YNi2Ge2 (I4/mmm): theory against experiment

Lattice constant a: calculated: DFT (r2SCAN) 4.037 Å; DFT (PBE) 4.073 Å; DFT (PBEsol) 4.012 Å | measured: 4.042 Å (ThCr2Si2 type); 4.043 Å (CeAl2Ga2 type)
Lattice constant c: calculated: DFT (PBEsol) 9.686 Å; DFT (PBE) 9.817 Å; DFT (r2SCAN) 9.737 Å | measured: 9.776 Å (ThCr2Si2 type); 9.763 Å (CeAl2Ga2 type)